First-principles data

Mo3Si (Pm-3n, #223), interstitial aluminum diffusion by DFT (r2SCAN) => QTAIM (Bader) net atomic charge of Al at the saddle point 1.63 e, local magnetic moment on Al in the transition state 0 μ_B, transition-state relaxation volume 22.1 Å^3, nearest aluminum-silicon distance at the transition state 2.15 angstrom, nearest aluminum-molybdenum distance at the transition state 2.31 angstrom
an O vacancy with added SH near the interface of amorphous Al2O3 on amorphous InGaZnO4, 0.2 Å into the amorphous InGaZnO4 from interface 1 by hybrid DFT (HSE06) (remark: one site in one model; the passivant doesn't stay bonded at the defect; its depth differs with its charge; this method missed its lab check) => isotropic 33S hyperfine splitting constant of the atom bearing the most spin density, in the +4 charge state 30.3 MHz
single-electron reduction [TiF4(H2O)2] → [TiF4(H2O)2]⁻ in aqueous solution by r²SCAN-D4/SMD//B3LYP-D4 with no outer waters and a literature proton hydration energy (remark: the same calculation in ωB97M-V/SMD missed its lab check; the method's mean absolute error on like measurements is 0.26 V) => E° vs SHE -1.17 V
H-covered Ge(111) with one adatom bound to each topmost Ge, etch step (*Ge)SiF3 + HF(g) → *GeH + SiF4(g) (HF breaking the last Si-Ge back bond), cell area 1.25 nm² by RPBE//r²SCAN+rVV10 (remark: r2SCAN+rVV10 missed its lab check on barriers) => energy barrier from the adsorbed reactants to the transition state 1.54 eV, E(TS) − E(separated reactants) 1.57 eV, E(TS) − E(adsorbed products) 2.58 eV